Computed values

1. hydroxylated wurtzite ZnO(0001), with 5.6 bridging OH per nm², surface O atom (bonded to H and 2 Zn; 0.2 Å above the adsorbate-free surface's top heavy atom) beside the adsorbed product of the step O-GaMe2* + H2O → O-GaMe(OH)* + CH4 (earlier: GaMe3 binds at O-H and loses Me as CH4), coverage 0.92 per nm²: r2SCAN ΔSCF on r2SCAN+rVV10 geometries (remark: its lab check passed, but had no case like this; the slab has an unscreened polarization field; the product may have lower forms) core-hole screening contribution to the O 1s BE shift relative to the substrate signal 1.04 eV